First-principles data

* Ta2Si (I4/mcm), +3% biaxial strain in the (100) plane, other dimensions held: DFT (PBEsol) average DOS within approximately ±0.2 eV of the Fermi level 0.569 states/eV per atom, energy relative to the unstrained structure 41.70 meV atom⁻¹, avg. in-plane stress (+ = tension) 13.23 GPa
* Mo2Nb (P-3m1), +4.5% [1-100]/[0001] shear strain: r²SCAN+rVV10 average DOS within approximately ±0.2 eV of the Fermi level 0.515 states/eV per atom, energy relative to the unstrained structure 12.45 meV atom⁻¹, shear stress component 5.565 GPa
* CoSe (P6_3/mmc), uniaxial strain ∥ [0001]: +1.5%: DFT (LDA) average DOS within approximately ±0.2 eV of the Fermi level 0.947 states/eV per atom
* alpha-Sn (Fd-3m): MS2 (remark: doubtful) average DOS within approximately ±0.2 eV of the Fermi level 0.037 states/eV per atom
* Sn2Au3Ag3 (R3m), with the lattice vectors of Ag3Cu3Sn2: DFT (PBEsol) average DOS within approximately ±0.2 eV of the Fermi level 0.227 states/eV per atom
* Ni2CoSi6 (Immm): rSCAN average DOS within approximately ±0.2 eV of the Fermi level 0.128 states/eV per atom
* InLi3 (Fm-3m): DFT (PBE) average DOS within approximately ±0.2 eV of the Fermi level 0.405 states/eV per atom, average electron speed at the Fermi level 8.387 10⁵ m/s, GH 14.72 GPa, polycrystalline Young's modulus (Hill) 37.08 GPa, single-crystal elastic constant C11 33.32 GPa, single-crystal elastic constant C12 21.86 GPa
* Al (I41/amd): PBEsol+D3 average DOS within approximately ±0.2 eV of the Fermi level 0.484 states/eV per atom, average electron speed at the Fermi level 14.21 10⁵ m/s
* RuRe4 (I4/mmm), at 3 GPa: DFT (PBEsol) average DOS within approximately ±0.2 eV of the Fermi level 0.949 states/eV per atom
* Zn2FeW (P4/mmm): WC average DOS within approximately ±0.2 eV of the Fermi level 0.485 states/eV per atom, average electron speed at the Fermi level 4.637 10⁵ m/s, spin polarisation of the electronic states near the Fermi level -2.73 %, largest single-site spin moment (m_max) 2.493 Bohr magnetons
* Pb3C2Ge (P3m1): DFT (LDA) average DOS within approximately ±0.2 eV of the Fermi level 0.220 states/eV per atom
* Mn2Sb2Te5 (P-3m1): rev-vdW-DF2 average DOS within approximately ±0.2 eV of the Fermi level 0.278 states/eV per atom, spin polarisation of the electronic states near the Fermi level 12.83 %, largest single-site spin moment (m_max) 4.128 Bohr magnetons
* Ru5Nb2Ti3 (P2/m), uniaxial strain ∥ [100]: +1.6%: DFT (LDA) average DOS within approximately ±0.2 eV of the Fermi level 0.766 states/eV per atom
* GePbCSn (P-4m2): DFT (r2SCAN) average DOS within approximately ±0.2 eV of the Fermi level 0.214 states/eV per atom
* BiGaNi2 (Pmc2_1), uniaxial strain ∥ [001]: -1.2%: DFT (PBEsol) average DOS within approximately ±0.2 eV of the Fermi level 0.342 states/eV per atom, energy relative to the unstrained structure 0.464 meV atom⁻¹, uniaxial stress (tension positive) -0.703 GPa
* SnReTe4 (P2/m): MS2 average DOS within approximately ±0.2 eV of the Fermi level 0.511 states/eV per atom
* WReO6 (P4/mmm), -3.6% biaxial strain in the (001) plane: DFT (PBE) average DOS within approximately ±0.2 eV of the Fermi level 0.162 states/eV per atom, energy relative to the unstrained structure 82.82 meV atom⁻¹, avg. in-plane stress (+ = tension) -29.22 GPa
* HfSi2 (P6/mmm): DFT (PBEsol) average DOS within approximately ±0.2 eV of the Fermi level 0.531 states/eV per atom, average electron speed at the Fermi level 7.491 10⁵ m/s, structural energy difference relative to the Cmcm form 416.3 meV atom⁻¹
* NiSi2 (Fm-3m), +1.5% [001]/[110] shear strain: revPBE average DOS within approximately ±0.2 eV of the Fermi level 0.306 states/eV per atom, average electron speed at the Fermi level 6.814 10⁵ m/s
* Co3Fe (Pmmm): DFT (PBE) average DOS within approximately ±0.2 eV of the Fermi level 0.965 states/eV per atom, average electron speed at the Fermi level 3.134 10⁵ m/s, spin polarisation of the electronic states near the Fermi level -54.74 %, largest single-site spin moment (m_max) 2.461 Bohr magnetons
* Nb2HfC2Si (P3m1): DFT (PBE) average DOS within approximately ±0.2 eV of the Fermi level 0.437 states/eV per atom
* FeSc3C4 (Immm): DFT (PBEsol) average DOS within approximately ±0.2 eV of the Fermi level 0.372 states/eV per atom, spin polarisation of the electronic states near the Fermi level -5.36 %, largest single-site spin moment (m_max) 0.646 Bohr magnetons
* MoZrS4 (P-6m2), (0001)-plane biaxial strain: +1%: vdW-DF2 (remark: doubtful) average DOS within approximately ±0.2 eV of the Fermi level 0.134 states/eV per atom
* Zr2Fe (I4/mcm): LAK average DOS within approximately ±0.2 eV of the Fermi level 0.773 states/eV per atom